r2SCAN meta-GGA gives tetragonal ZrTi2Mn (space group P4/mmm, tetragonal) a net spin moment of 0.00 μB/atom.